First-principles data

CsRbH2 (P4/mmm), +2.4% biaxial strain in the (110) plane / PBEsol / lowest optical phonon at the zone centre (negative if imaginary): 19.65 cm⁻¹ / mean electronic relative permittivity: 3.652 / long-wavelength refractive index (mean over directions): 1.911
Sr2CrTaO6 (P4/mbm) / r²SCAN (remark: not the ground state; doubtful) / mean electron effective mass: 0.50 electron masses
VMo2C2 (R-3m) / HISS / calculated band gap: 0.00 eV
PuRh3 (Pm-3m), +2% biaxial strain in the (110) plane / PBEsol / density of states within about 0.2 eV of the Fermi level: 4.267 states/eV per atom / mean Fermi velocity: 1.003 10⁵ m/s / energy relative to the unstrained cell: 12.28 meV/atom / mean in-plane stress, positive in tension: 6.561 GPa
SnGe2SiSe8 (P-4) / r²SCAN (remark: doubtful) / hole mass (harmonic mean over directions): 0.535 m_e
GeBi2Sb2S7 (P-3m1) / r²SCAN+rVV10 / lowest optical phonon at the zone centre (negative if imaginary): -69.69 cm⁻¹
1T-silicon ditelluride / PBEsol+D3(BJ) / density of states within about 0.2 eV of the Fermi level: 0.454 states/eV per atom / mean Fermi velocity: 5.038 10⁵ m/s
M-europium orthotantalate / SevenNet-0 (machine-learned potential) / formation energy: -2.93 eV per atom
MgCdZnHgTe4 (Pmm2), +1% uniaxial strain along [010] / mBJ / mean electron effective mass: 0.15 electron masses
GeBi2S2Te2 (Pmm2) / optB86b-vdW (remark: doubtful: it includes the strain energy of another functional's geometry) / formation energy: -0.17 eV per atom
C6H12O6Re2S2 (P-1) / HSE06 / calculated band gap: 3.29 eV
Y3ScGa2Se6 (Cm), -0.8% biaxial strain in the (100) plane / r²SCAN / lattice constant a: 7.029 Å / lattice constant b: 11.97 Å / lattice constant c: 7.239 Å / density: 5.327 g/cm³ / mean distance to the nearest neighbour: 2.792 Å / shortest distance from Ga to its first shell of neighbours: 2.835 Å